DFT results

Compound	Space group	Case	Functional	Remark	Result
clean cobalt (0001) surface	-	ordered monolayer of the thiol C2H6S (R-SH → RS* + ½ H2, R = ethyl)	optB88-vdW on rev-vdW-DF2 geometries	this kind of calculation missed its lab check	coverage Γ of lowest E per molecule (tested at 3.81, 4.76 and 5.44) 4.76 molecules/nm²
gas-phase reaction Si(NEtMe)4 → SiH(NEtMe)3 + MeN=CHMe	-	-	ωB97M(2)//PBE0-D3(BJ)	not checked against measurements	one-step enthalpic barrier at 298 K 318.9 kJ mol⁻¹
the gas-phase reaction Ge(NH2)4 → Ge(NH2)3 + NH2	-	-	a collision-limit estimate on ωB97M(2)//PBE0-D3(BJ)	not checked against measurements	common logarithm of an upper bound on the high-pressure-limit rate constant in s⁻¹ at 200 °C -22.3; common logarithm of an upper bound on the high-pressure-limit rate constant in s⁻¹ at 300 °C -15.1; common logarithm of an upper bound on the high-pressure-limit rate constant in s⁻¹ at 400 °C -10.0
cation–anion codoped Pca2₁ ZrO2 (Nb on 12.5% of cation sites, N on 6.25% of anion sites)	-	0 GPa, Zr28Nb4O60N4 quasirandom supercell, single configuration, single domain, 1-axis on the long axis, 3-axis on the polarization vector as defined from cubic fluorite	r2SCAN+rVV10	-	clamped-ion e33 0.66 C m⁻²; internal-strain contribution to the piezoelectric constant e33 -2.20 C m⁻²; clamped-ion elastic modulus C33 433 GPa
the reaction Ti(NH3)Br4* → Ti(HBr)(NH2)Br3* on N/Ti-terminated TiN(100)	-	-	harmonic transition-state theory on rev-vdW-DF2	this method missed its lab check on barriers; further bonds break past the saddle	log10 of the forward rate constant in s⁻¹ at 200 °C -1.7; log10 of the forward rate constant in s⁻¹ at 300 °C 0.7; log10 of the forward rate constant in s⁻¹ at 400 °C 2.3
InAs:Ge (F-43m, N_Ge = 6.6×10²⁰ cm⁻³, 3.7% of As sites)	-	periodically repeated neutral impurity, at the pure host's r2SCAN+rVV10 lattice constants, SOC not included	LAK on r2SCAN geometries	not checked against measurements	energy shift upon doping of the lowest component of the split valence band maximum -0.407 eV; share of the valence-band-edge spectral weight in the lowest split level 13 %; shift of the second-lowest VBM sublevel (doped − undoped) 0.160 eV; spectral weight of the second-lowest sublevel of the split valence band edge 86 %
zircon-type hafnium silicate	-	F-Ti pair (F_O–Ti_Hf), q = +1, point group Cs	RPBE at r2SCAN's lattice	-	bond length r(F–Si) in the defect centre 1.662 angstrom
monoclinic hafnium oxide	#14	baddeleyite, a < b < c, β = 100°, uniaxial tensile stress along [101]	DFT (PBEsol)	-	true stress σ at a tensile strain of 1% 2.55 GPa; true stress σ at a tensile strain of 2.5% 5.94 GPa; true stress σ at a tensile strain of 5% 9.98 GPa; true stress σ at a tensile strain of 6.2% 10.7 GPa; true stress σ at a tensile strain of 6.9% 10.7 GPa; true stress σ at a tensile strain of 7.5% 10.1 GPa
Si(100)-(2×1) with the dangling bond of every dimer atom saturated by one H	-	O atom (in C3CoNO4; bonded to C; one of 3 alike) of reacted Co(CO)3(NO) (inserted into a surface Si-Si bond), surface coverage 0.85 nm⁻²	HSE06 ΔSCF on r2SCAN+rVV10 geometries	not checked against measurements; other products may be lower; less sure, as electrons probably drifted into a level that the hole pulls down	O 1s core-electron binding energy shift (ΔCEBE) relative to O bound to C in an isolated Co(CO)3(NO) molecule -1.80 eV
hexagonal zinc sulfide	#186	slip by 1/3[2-1-10] on (0001), shuffle set	PBEsol on r2SCAN geometries	not checked against measurements	unstable SFE with out-of-plane relaxation only 931 mJ/m²
amorphous Ga-Zn oxide (Ga:Zn = 1:2)	-	O vacancy holding one H (charge 0; as H on metal; the missing O was bonded to 1 Ga and 3 Zn; nearest metals Zn at 1.7 Å, Zn at 1.9 Å, Zn at 2.3 Å, Ga at 2.7 Å and Zn at 3.3 Å)	hybrid DFT (HSE06)	not checked against measurements; a learned potential made the glass	energy measured from the midpoint of the two neighbouring charge states' energies (never thermodynamically stable if positive) 1.07 eV
WSSe/MoSe2 heterobilayer with AbA CbC stacking (top layer S-W-Se from the bottom up)	-	stacking notation starts at the bottom, capitals mark anions, common in-plane lattice imposed on the layers	DFT-LDA	not checked against measurements	energy of the valence band top measured from the vacuum level above -4.770 eV; E_CBM w.r.t. the vacuum above the top surface -3.625 eV
one manganese atom on an unsupported, defect-free monolayer of 1H-MoTe2	-	where the adatom comes to rest	r2SCAN+rVV10	-	q_Bader(Mn) 0.60 e; Hirshfeld spin population of Mn, N↑ − N↓ 5.33 μB; spin moment of the whole cell (N↑ − N↓) 5 μB; shortest Mn–Te interatomic distance 2.81 angstrom
the fcc Cu(111) / about 5 Å of melt-quenched TiN / fcc Cu(111) junction	-	the lowest in energy of 3 small samples, listed from the bottom up, close-packed rows parallel, the two leads aligned	PBEsol + Landauer transport	the same calculation in r2SCAN missed its lab check on sharp joins of pure metals; a learned potential made the glass; the film has reacted with the leads	AR 2.23 fΩ m²; average reflection probability R 71.3 %; Landauer–Büttiker conductance per unit area 0.3200 ×10¹⁵ S/m²
clean copper (111) surface	-	ordered monolayer of the alcohol C8H18O (R-OH → RO* + ½ H2, R = octyl), grafting density 5.21 molecules/nm², 2 per simulation cell	optB88-vdW on rev-vdW-DF2 geometries	this kind of calculation missed its lab check; such changes were mostly too negative; noisy by about 0.05 eV	overlayer-induced change in work function ΔW -1.44 eV
pristine NiAl (110) facet	-	surface Ni atom (bonded to 6 Al and 4 Ni, and to I of the adsorbate; 0.1 Å below the adsorbate-free surface's top heavy atom; one of 2 alike) beside intact adsorbed SiH2I2, surface coverage 1.08 nm⁻²	r2SCAN on r2SCAN+rVV10 geometries	partly dissociated, with a bond stretched by over 18%	net Bader charge of the nickel atom in the ground state -1.50 e; Bader charge on Ni in the core-hole state, including the charge of the hole -0.70 e
amorphous-phase InGaZnO4	-	Zn atom (neighbours O at 1.91, 1.93, 1.96 and 2.00 Å; nearest metal Zn at 2.96 Å; 6.22 Å from the defect) at interstitial H (charge 0; as H on metal; nearest metals Zn at 1.6 Å, In at 2.0 Å, Zn at 2.5 Å, Zn at 2.7 Å and Ga at 3.0 Å)	LAK on r2SCAN geometries	a learned potential made the glass; the structure isn't a minimum in HSE06; the isotropic part lacks core polarization; this form is never the stable one in HSE06	⁶⁷Zn Fermi contact coupling constant -4.3 MHz; ⁶⁷Zn HFC tensor principal value of least magnitude -2.9 MHz; ⁶⁷Zn HFC tensor principal value of intermediate magnitude -3.1 MHz; principal ⁶⁷Zn hyperfine coupling constant of largest magnitude -6.8 MHz
breakup of the free negative ion ZrCl3(NC4H8)⁻ into ZrCl2(NC4H8)⁻ and Cl fragments	-	ligand: pyrrolidino	ωB97M-V//ωB97X-D3(BJ)	not checked against measurements	D(0 K) 5.26 eV
Ga vacancy close to the interface between an amorphous Al2O3 layer and the amorphous InGaZnO4 beneath it	-	z = 0.4 Å into amorphous InGaZnO4, with z = 0 at interface 1	DFT (r2SCAN)	one site in one model; the glass itself may hold the carrier; includes a wider rearrangement of the stack; the same calculation in HSE06 missed its lab check	+1/-1 trap level above the valence band edge of amorphous InGaZnO4 1.09 eV; +1/-3 trap level above the valence band edge of amorphous InGaZnO4 1.06 eV; -1/-3 trap level above the valence band edge of amorphous InGaZnO4 1.02 eV
amorphous GaZnO_x (Ga/Zn = 1/1)	-	O atom (bonded to 2 Ga and 2 Zn at 1.87 to 2.26 Å), quenched, defect-free, sample ID 2	LAK on r2SCAN geometries	such values missed their lab check; a learned potential made the glass	nuclear quadrupole coupling constant C_Q of ¹⁷O -3.92 MHz
orthorhombic Lu3Ge4	#63	r²SCAN geometry, a < b < c setting	LAK + Boltzmann transport with a constant mean free path	the same calculation in r2SCAN missed its lab check	apparent carrier density 1/(e·abs(⟨R_H⟩)) at 295 K 1.05 ×10²² cm⁻³; Hall mobility per nanometre of carrier mean free path (T = 295 K) 2.25 cm² V⁻¹ s⁻¹
step with initial state cyclo[C(C(CH)(CH2))CCHC(CH3)CHCH]* and final state cyclo[C(C(CH)(CH2))CCHC(CH2)CHCH]* + H* on Ru (10-15)	-	-	harmonic transition-state theory on optB88-vdW//rev-vdW-DF2	the same calculation in rev-vdW-DF2 missed its lab check on barriers	log10 of the forward rate constant in s⁻¹ at 200 °C 6.4; log10 of the forward rate constant in s⁻¹ at 300 °C 7.5; log10 of the forward rate constant in s⁻¹ at 400 °C 8.3; log10 of the reverse reaction rate per site in s⁻¹ at unit coverages and 300 °C 3.6
O vacancy near where Al2O3 meets the cation-terminated (001) face of In0.5Ga0.5As	-	1.0 Å into the amorphous Al2O3 from interface 1, the upper cation-terminated (001) face of In0.5Ga0.5As against Al2O3, total charge +1, reaction: H in the O vacancy → the vacancy + H on a nearby anion	hybrid DFT (HSE06)	one path at one site in one model; not checked against measurements	forward reaction barrier 2.42 eV; E_a,rev 0.93 eV; ΔE = E_final − E_initial 1.49 eV
antipolar orthorhombic (Pbca) Hf0.5Zr0.5O2 with Ga on 6.25% of the cation sites and compensating vacancies on 1.56% of the O sites	-	clamped to the polar phase's (001) plane at -1% biaxial strain, in its own lowest orientation, one quasi-random Hf15Zr15Ga2O63 cell	HSE06 on r2SCAN+rVV10 geometries	not checked against measurements	offset of the highest occupied level from that of the polar Pca2_1 film, aligned at the anions -0.03 eV; lowest unoccupied level relative to that of the polar Pca21 film, aligned at the anions 0.05 eV
OH-terminated amorphous SiO2 (4.1 OH nm⁻²)	-	reaction O-H* + SiH2I2 → O-SiHI2* + H2 (first ligand exchange), cell area 1.45 nm²	transition-state theory on rev-vdW-DF2//r2SCAN+rVV10	r2SCAN+rVV10 missed its lab check on barriers; a lower path may exist; one patch of a glass that a learned potential made	decadic logarithm of the rate of passage over the barrier (s⁻¹ per empty site) starting from gas at 1 Torr and 100 °C -7.6; decadic logarithm of the rate of passage over the barrier (s⁻¹ per empty site) starting from gas at 1 Torr and 200 °C -6.1; decadic logarithm of the rate of passage over the barrier (s⁻¹ per empty site) starting from gas at 1 Torr and 300 °C -5.1; decadic logarithm of the rate of passage over the barrier (s⁻¹ per empty site) starting from gas at 1 Torr and 400 °C -4.4; log10 surface reaction rate constant (s⁻¹, from the adsorbed state, 100 °C) -4.7; log10 surface reaction rate constant (s⁻¹, from the adsorbed state, 200 °C) -1.3
Na3B20	Cmmm	r2SCAN structure, axes c < a < b	LAK + Boltzmann transport with a constant mean free path	not checked against measurements	transverse orbital magnetoresistance Δρ/ρ at Bλ = 100 T nm (averaged over three axes) 1.8 %; transverse orbital magnetoresistance Δρ/ρ at Bλ = 1000 T nm (averaged over three axes) 45 %; longitudinal orbital MR (three-axis average, field × mean free path = 100 T nm) 0.43 %; longitudinal orbital MR (three-axis average, field × mean free path = 1000 T nm) 8.4 %
dissociation of AsCl3 into AsCl2 and Cl in the gas phase	-	-	ωB97M-V//ωB97X-D3(BJ)	not checked against measurements	BDE(0 K) 3.15 eV
*SiH2CH2CHCH2 → *CH2CHCH2 + *SiH2 on the Si-terminated (111) facet of CoSi2	-	-	harmonic transition-state theory on r2SCAN+rVV10//rev-vdW-DF2	the same calculation in rev-vdW-DF2 missed its lab check on barriers	log10 of the forward rate constant in s⁻¹ at 200 °C 7.8; log10 of the forward rate constant in s⁻¹ at 300 °C 8.9; log10 of the forward rate constant in s⁻¹ at 400 °C 9.6; log10 of the reverse reaction rate per site in s⁻¹ at unit coverages and 300 °C 7.4
SiO2/Si(001) (model 2)	-	Si dangling bond (backed by three Si, a centre of the Pb family) near the interface, 1.2 Å into the Si from interface 2, total charge 0, reaction: Si• + H2 → Si-H + H	DFT (r2SCAN)	one path at one site in one model; the released atom ends up bonded, not free; only H's modes are counted; the same calculation in HSE06 missed its lab check	zero-point vibrational energy (ZPVE) correction to the forward barrier height, with H -0.085 eV; ZPE correction to the forward barrier (D) -0.060 eV; zero-point vibrational energy correction to the reverse activation barrier, ordinary hydrogen (¹H) -0.098 eV; zero-point energy correction to the reverse barrier for deuterium -0.069 eV; zero-point energy contribution to ΔE of reaction, with hydrogen 0.012 eV; zero-point vibrational energy (ZPVE) correction to the energy of reaction, deuterium case 0.009 eV
*CH3CH2CH2C → *CH3CH2CHC + *H on C54-TiSi2(111) (Si-terminated)	-	-	optB88-vdW//rev-vdW-DF2	the same calculation in rev-vdW-DF2 missed its lab check	energy barrier for the surface reaction from the adsorbed initial state 0.65 eV
S substituting for Ti at the coincidence interface of C54 TiSi2(001) with Ti-terminated TiN(111)	-	solute density one per 1.38 nm², 7:19 coincidence cell, 4.2° rotation, TiN strained by -3.1% and -3.6%, cell setting with a shortest and c longest	DFT (r2SCAN)	this method missed its lab check; an idealized interface, with no sites tried inside the TiN; may not be fully relaxed; the host has moments that may be an artifact; the interface was relaxed in a higher electronic state; the conductor would break within itself first	free-surface minus interface segregation energy per solute atom (Rice-Wang, negative = embrittling), with the solute on the TiSi2 fracture surface -2.21 eV; W_sep(segregated) − W_sep(clean) per unit area, solute on the TiSi2 fracture surface -0.26 J m-2
cyclo[CH2CH2CHCHCH2CHCHCH] on Si-terminated PtSi(011) (axes b < a < c)	-	-	optB88-vdW//rev-vdW-DF2	the same calculation in rev-vdW-DF2 missed its lab check; the surface itself rearranges	formation energy relative to CH4(g) and H2(g) 6.40 eV